Simulation summary

When PuReB₄ (Pbam) is calculated with r²SCAN, the calculated band gap Eg is 0.00 eV. We ran HSE06 on Sr3ScTi2O9 (P-3m1) and found that its calculated band gap Eg is 0.00 eV. We ran r2SCAN+rVV10 on C₁₇H₁₃F₃O₂S (P1̄) and found that its calculated band gap Eg is 2.74 eV. When YbTaF₇ (P2₁/m) is calculated with HSE06, the calculated band gap Eg is 1.55 eV.